Simulation summary

Within r2SCAN-D4//ωB97X-D3(BJ), dissociative electron capture by gaseous WClBr4 to give WBr4 + Cl⁻ (remark: not checked against measurements) is found to have a 0 K thermochemical threshold energy of -0.76 eV.

a free-standing (011) film of 6 cation layers cut from polar orthorhombic (Pca21) HfO2 (polar axis c, with 3 H2O taken up on each face and 1 × (H⁺ taken off on the positive face and H⁺ added on the negative face) per 37 Å² cell) was studied in PBEsol on r2SCAN+rVV10 geometries (remark: not checked against measurements), where its surface energy γ (mean of both faces, relative to the crystal and free H2O at 0 K) equals -0.24 J/m2, its excess energy over the bulk monoclinic (P21/c) polymorph and free H2O molecules at 0 K equals -34.2 meV per cation, its bulk energy difference ΔE, parent phase minus monoclinic (P21/c) phase equals 60.0 meV per cation and its H2O uptake energy per cell with respect to the clean slab (negative values favor uptake) equals -9.658 eV.

H at the coherent interface of Rh(111) with Ru(0001) (one solute atom per 0.75 nm², matched at 1:1 surface cells, rotated by 0°, Ru strained by -0.6% and -0.6%) was studied in r²SCAN (remark: not checked against measurements; an idealized interface, with no sites tried inside the Ru; the host has moments that may be an artifact; the conductor would break within itself first), where its free-surface segregation energy from an interstitial site in bulk Rh (negative if bound) (solute on the Ru fracture surface) equals -0.93 eV.

Within r2SCAN with a full core hole, a hydroxyl's O at interstitial H (charge +1) in amorphous InGaZnO4 (cooled at 3 K/ps) (remark: such values missed their lab check; a learned potential made the glass; most sites include a lasting rearrangement of the glass) is found to have an average oxygen K-edge X-ray absorption threshold of 15 sites, taken where the cross section reaches 0.25 Mb with 1 eV broadening and calibration against the measured peak of ZnO of 533.39 eV, a min E_onset of the O K edge (15 sites, σ_abs = 0.25 Mb, broadening 1 eV, aligned to exp. ZnO peak) of 532.75 eV, a photon energy at which the O K-edge absorption cross-section rises to 0.25 Mb (highest of 15 sites, 1 eV broadening, calibrated on the experimental ZnO peak) of 533.89 eV, a spread (1 s.d.) of the X-ray absorption onset at the oxygen K edge among 15 sites of 0.34 eV, a site-averaged O K-edge XANES centroid (15 sites, range 528–548 eV, broadening 1 eV, aligned to the experimental ZnO peak) of 539.36 eV and a center of gravity of the O K-edge absorption spectrum between 528 and 548 eV (broadened by 1 eV, calibrated against the measured peak of ZnO, lowest of 15 sites) of 538.93 eV.

a Ge dangling bond (backed by three Ge) near the interface of SiO2 on Ge(001) (0.7 Å into the Ge from interface 1, total charge +1, reaction: Ge-H + H on an anion → bare Ge + H2) was studied in r²SCAN (remark: one path at one site in one model; not checked against measurements), where its saddle-point energy measured from the separated neutral dangling bond, H2 in vacuum and a hole at the valence band maximum of germanium equals 0.89 eV and its final-state energy relative to the isolated neutral dangling bond, gas-phase H2 and a hole at the Ge VBM equals 0.63 eV.

a layer of adsorbed CHC on the Si-terminated PtSi(011) slab (axes labelled so that b < a < c) (cell cross-section 1.58 nm^2) was studied in rev-vdW-DF2, where its φ (coverage 6.3 nm⁻²) equals 3.73 eV and its average Bader charge per adsorbate at a coverage of 6.3 nm⁻² equals -0.77 e.

the gas-phase reaction SiCl(OiPr)3 → Si(OiPr)3 + Cl was studied in PBE0-D3(BJ), where its d(Si-Cl) to the leaving ligand in the reactant equals 2.069 Å, its total Wiberg-Mayer bond order to the leaving ligand equals 0.81, its k_rel (relaxed force constant) of the bond undergoing dissociation equals 249 N/m, its total Bader charge of the departing ligand in the reactant complex equals -0.79 e and its bond snapping energy (electronic, unrelaxed fragments) equals 506 kJ/mol.

BOC(CH3)(CHC(CH3)(O))_ad → acac_ad + B_ad on iridium (111) (acac: acetylacetonate) was studied in optB88-vdW//rev-vdW-DF2 (remark: the same calculation in rev-vdW-DF2 missed its lab check), where its forward activation barrier from the adsorbed reactant equals 1.66 eV.

A pair made of a substitutional Al dopant and an interstitial O atom in diamond cubic Si in Fd-3m (charge +1, C2v symmetry, local vibrational mode: the highest of 3, shared by the defect's O and Al) was studied in HSE06 at r2SCAN's lattice, where its harmonic frequency calculated in the 64-atom host supercell with one k-point equals 657 cm-1.

CrB-type SrGe (relaxed using the r2SCAN functional, c the shortest axis and b the longest) was studied in LAK, where its Sharvin conductance per unit area through the (001) plane equals 0.205 ×10¹⁵ S/m², its Sharvin conductance per unit area through the (100) plane equals 0.144 ×10¹⁵ S/m², its Sharvin conductance per unit area through the (010) plane equals 0.0851 ×10¹⁵ S/m², its Sharvin conductance per unit area through the (110) plane equals 0.141 ×10¹⁵ S/m², its Sharvin conductance per unit area through the (101) plane equals 0.187 ×10¹⁵ S/m² and its Sharvin conductance per unit area through the (011) plane equals 0.195 ×10¹⁵ S/m².

Zr on Sc's site in ScAl7N8 in Cm (an ordered alloy) was studied in DD-RSH-CAM (remark: a lower state may be missing; this method missed its lab check on levels), where its E_ZPL (hole capture, initial charge 0) equals 5.36 eV, its lattice relaxation energy for hole capture by the 0 charge state equals 0.78 eV, its mean phonon energy ħω for hole capture at q = 0 equals 79 meV, its Huang–Rhys factor (lower bound) for hole capture in the 0 charge state equals 9.9, its classical hole capture barrier (q = 0) equals 6.73 eV and its photoluminescence peak energy for radiative recombination of a valence-band hole with the defect in charge state 0 equals 4.58 eV.

Within CCSD(T)//ωB97X-D3(BJ), the gas-phase dissociative electron attachment e⁻ + BH2F → BHF + H⁻ (remark: not checked against measurements) is found to have a 0 K thermochemical threshold energy of 3.73 eV.

Within r²SCAN, an In atom (bonded to 6 O; 3.41 Å from the defect) at interstitial H (charge -1; as H on metal; nearest metals Zn at 1.7 Å, In at 2.3 Å, In at 2.4 Å, In at 2.5 Å and In at 3.0 Å) in amorphous In-Ga-Zn oxide (In:Ga:Zn = 4:1:1) (remark: such values missed their lab check, which had only other elements; a learned potential made the glass; usually not the lowest form at this charge; includes a lasting rearrangement of the glass) is found to have a ¹¹⁵In NQCC (C_Q) of 220 MHz and a ηQ of 0.46.

InP (space group F-43m) doped with 7.3×10²⁰ cm⁻³ Si occupying 3.7% of the In sublattice (periodic impurity array (q = 0), undoped r2SCAN+rVV10 latt. params., w/o SOC) was studied in LAK on r2SCAN geometries (remark: not checked against measurements), where its no. of mobile electrons per dopant atom equals 1.

Within GGA-PBEsol, monoclinic ZrO2 in P21/c symmetry with an Si fraction of 6.25% on the cation sites, dopants occupying neighbouring cation planes in turn, the planes normal to c of the polar phase (no external stress, supercell composition Zr30Si2O64) (remark: not checked against measurements) is found to have a one third of the trace of the optical dielectric tensor of 5.14.

An ordered monolayer of the thiol C12H26S (R-SH → RS* + H*, R = dodecyl, H* on a surface anion) on pristine (101) face of TiO2 in the anatase structure (5.17 molecules/nm², 2 per cell) was studied in rev-vdW-DF2 (remark: this kind of calculation missed its lab check; protons moved, so the layer isn't quite the equation's product), where its monolayer thickness (top atom of the uncoated surface to top atom of the molecules, excluding H) equals 15.0 Å.

Within r²SCAN, an In atom (bonded to 5 O and 1 H; to 6 O without the defect; 1.97 Å from the defect) at an O vacancy holding one H (charge -1; as H on metal; the missing O was bonded to 2 In and 2 Zn; nearest metals Zn at 1.9 Å, Zn at 2.0 Å, In at 2.2 Å, In at 2.4 Å and Zn at 3.3 Å) in amorphous In-Zn-O with In:Zn = 1:2 (remark: not checked against measurements; a learned potential made the glass; it may ionize in a larger cell; metals trap two of the electrons, and in HSE06 such forms are almost never as stable as charge +1; without the cell's charged background, about 0.2 eV higher per unit of positive charge; with the core hole its sign may differ) is found to have an initial-state indium 1s core-electron binding energy minus its mean value in the film without defects of 0.25 eV and a change in the atom's initial-state In 1s binding energy on introducing the defect of 0.38 eV.

Within RPBE ΔSCF on r2SCAN+rVV10 geometries, a C atom (bonded to H and 2 C, and to 3 Mo of the surface) of intact adsorbed HfCp2Me2 on bare Mo(110) (coverage 0.89 per nm²) (remark: not checked against measurements; partly dissociated, with a bond stretched by over 18%; at best metastable, as a reacted form is lower) is found to have a core-level C 1s binding-energy shift (relative to C bonded to H, 2 C and Hf in gaseous HfCp2Me2, after adding the adsorbate-free surface's work function) of -0.64 eV.

Within B2GP-PLYP-D3(BJ)//ωB97X-D3(BJ), the gas-phase electron-impact dissociative ionization CoCl2(NH2) + e⁻ → Cl⁺ + CoCl(NH2) + 2e⁻ (remark: not checked against measurements; an electronic state is unsure) is found to have a 0 K thermochemical threshold energy of 14.74 eV.

Within r2SCAN+rVV10, a vacuum-separated ZrO2 (001) slab containing 6 cation layers and constructed from the monoclinic structure (space group P21/c) (surface loading of 1 NH3 for every 27 Å² of each face) (remark: not checked against measurements) is found to have an average cation Bader charge in cation layer 1 from the surface (averaged over both surfaces) of 2.62 e, an average cation Bader charge in cation layer 2 from the surface (averaged over both surfaces) of 2.67 e and an average cation Bader charge in cation layer 3 from the surface (averaged over both surfaces) of 2.67 e.

Within transition-state theory with Eckart tunneling on PBE0-D3(BJ)//ωB97X-D3(BJ), the gas-phase protolysis RhCl(PF3)2 + HCOOH → Rh(HCOO)(PF3)2 + HCl (remark: the same calculation in ωB97M-V missed its lab check on rates; overstated, as the saddle lies below the reactants) is found to have a log10 of the high-pressure-limit rate constant (cm³ molecule⁻¹ s⁻¹) at 100 °C of -11.6, a log10 of the high-pressure-limit rate constant (cm³ molecule⁻¹ s⁻¹) at 200 °C of -12.3, a log10 of the high-pressure-limit rate constant (cm³ molecule⁻¹ s⁻¹) at 300 °C of -12.8 and a log10 of the high-pressure-limit rate constant (cm³ molecule⁻¹ s⁻¹) at 400 °C of -13.0.

Within ωB97M-V/SMD//B3LYP-D4, the aqueous cleavage of the Si-O bond of Si(OH)2-O in the ring Si(OH)2O(SiH2O)4 (a cluster model of SiO2) by water (helped by H3PO4) (3 additional explicit water molecules, 1 M etchant, associative mechanism) (remark: this method missed its lab check) is found to have an Eel(reactant complex) − Eel(separated reactants) of -53.1 kJ/mol, a relative electronic energy of TS1 (Si–O bond forming, separated reactants = 0) of -3.5 kJ/mol, an electronic energy of the first intermediate (adduct) relative to the separated reactants of -26.5 kJ/mol, an electronic energy of TS2 (H transfer) relative to the separated reactants of 11.3 kJ/mol, an Eel(INT2, adduct) − Eel(separated reactants) of 8.2 kJ/mol and a ΔEel(TS3, Si–O cleavage + H transfer) vs. separated reactants of 19.3 kJ/mol.

Within PBEsol on rescaled r2SCAN geometries, an unsupported nanowire of diameter 1.07 nm with its axis along [100], made of Au in Fm-3m (21 atoms/cell) (remark: not checked against measurements) is found to have an E − E_bulk per atom at 0 K of 0.542 eV per atom and an effective surface energy γ_eff at 0 K (excess energy per nominal area) of 1.35 J/m2.

A C atom (bonded to H and 2 C; one of 5 alike) of intact adsorbed benzene on pristine (0001) facet of α-phase Al2O3 (adsorbed at a surface density of 0.73 × 10¹⁴ per cm²) was studied in r2SCAN ΔSCF on r2SCAN+rVV10 geometries, where its carbon 1s ionisation energy referred to the adsorbate-free surface's vacuum level after calibration against a single measured line equals 290.40 eV.

An O atom (bonded to 1 In and 2 Zn; to 1 In and 4 Zn without the defect; 2.96 Å from the defect) at an O vacancy (charge +2; the missing O was bonded to 2 In, 1 Ga and 1 Zn; nearest metals In at 2.1 Å, In at 2.3 Å, Ga at 2.4 Å, Zn at 2.9 Å and Ga at 3.3 Å) in amorphous 3:1:2 indium-gallium-zinc oxide was studied in r²SCAN (remark: not checked against measurements; a learned potential made the glass; includes a lasting rearrangement of the glass; without the cell's charged background, about 0.2 eV higher per unit of positive charge; with the core hole its sign may differ), where its initial-state oxygen 1s core-electron binding energy minus its mean value in the film without defects equals -0.17 eV and its change in the atom's initial-state O 1s binding energy on introducing the defect equals -0.10 eV.

Pt_6 cluster on the clean Ti-terminated TiN(111) surface (unreacted on the surface) was studied in GGA-PBEsol (remark: the same calculation in r2SCAN+rVV10 missed its lab check; a larger cell may hold a lower, longer shape; the slab's magnetism may be an artefact), where its energy of the heaped or upright form less the flat-lying form equals 2.73 eV.

The etch step *WCl + *Cl → WCl2(g) (the W is an adatom, and takes Cl from the terrace) on W(110) with 0.9 Cl per nm² on its terrace (1.13 nm² cell) was studied in r2SCAN+rVV10 (remark: not checked against measurements; a higher saddle may lie on the way; the open-shell product is less sure), where its overall energy barrier, desorption included (largest energy rise from any state to any later state) equals 6.97 eV.

A pair made of an Au-on-Ti substitution and a Ti vacancy in C54 TiSi2 (in the lowest-energy configuration along its migration path) was studied in GGA-PBEsol (remark: a rival form or path lies close; not checked against measurements), where its lowest principal value of the force dipole tensor (positive when it dilates the crystal) equals -5.7 eV, its P2, elastic dipole tensor eigenvalue with P1 ≤ P2 ≤ P3 (positive for expansion) equals -0.4 eV and its maximum eigenvalue of the elastic dipole tensor Pij (positive = expansive) equals 3.6 eV.

ion-pair production in the gas phase (e + CF2Br → CFBr⁺ + F⁻ + e) was studied in PBE0-D3(BJ)//ωB97X-D3(BJ) (remark: not checked against measurements), where its 0 K thermochemical threshold energy equals 10.63 eV.

Within RPBE//rev-vdW-DF2, COOH(ads) → CO(ads) + OH(ads) on mixed-terminated (Al/Ir) IrAl(110) is found to have a forward activation barrier from the adsorbed reactant of 0.83 eV.

A Zn-on-Si substitution in 4H-SiC (4H polytype, charge 0, spin 1, on the hexagonal site of Si, about Cs symmetry, nucleus: Zn with 4 C at 1.96 to 2.12 Å, part of the defect, 2.12 Å from the atom with the most spin) was studied in PBEsol on HSE06 geometries, where its zinc-67 nuclear quadrupole coupling constant (NQCC) equals -34.5 MHz and its net unpaired spin inside the atomic Voronoi polyhedron equals 0.145 electrons.

Within r2SCAN+rVV10, a shorted capacitor of tetragonal (P4mm) BaTiO3 (001) between Ag(001) electrodes (17 cation planes thick, ending in BaO, fcc Ag strained to fit the film, abrupt single-domain model, at the interface that the polarization points toward) (remark: not checked against measurements) is found to have a vertical distance between the outermost film cations and the electrode's surface plane of 3.25 Å, an interface-plane rumpling on the electrode side of 0.16 Å, a σ_Bader (electrode half next to the interface) of -0.99 e/nm², an average net Bader charge of the outermost O in the film of -1.26 e and a maximum O–cation rumpling at the film's termination (positive for O outward) of -0.08 Å.